First-principles data

DFT-PBEsol gives an atomically thin sheet of CrAsS4 (strained +0.75% along both in-plane axes) (remark: not the ground state; doubtful: the k-mesh, or the interpolation on it, may be too coarse) a magnetic moment of 0.5 μ_B/atom. r2SCAN+rVV10 predicts that Fe6NbGe6 in P6/mmm, no. 191 (FM ordering) has a magnetic moment of 1.1 μ_B/atom. revPBE+D3(BJ) predicts that KCuCl3 in Pm-3m (on the lattice of KCdCl3) has a magnetic moment of 0.0 μ_B/atom. PBE+D3(BJ) gives VPtTe4 in P2/m a magnetic moment of 0.3 μ_B/atom.